Computed values

PBEsol gives CoIrTa10 (C2/m) (remark: doubtful: it relaxed to a cell whose proportions differ from the given one's by over 8%) an average volume per atom of 16.6 A^3/atom.